compound; system; theory; remark; change in adsorption energy relative to the clean surface (positive = weaker binding) [eV]
C2H5 on Ru(0001) precovered with C6H10 (2,3-dimethylbutadiene) at 1.3 per nm²; 1.59 nm² cell, dmbd: 2,3-dimethylbutadiene; rev-vdW-DF2; "this method missed its lab check on clean surfaces; the clean surface's cell may differ in width"; 0.17
MoCp2Cl2 adsorbed on Mo(110) precovered with 9.1 CO per nm²; 1.75 nm² cell; optB88-vdW//rev-vdW-DF2; "the same calculation in rev-vdW-DF2 missed its lab check on clean surfaces; an adsorbed state may be short-lived; it may split as it lands; it binds differently on the clean surface"; 0.85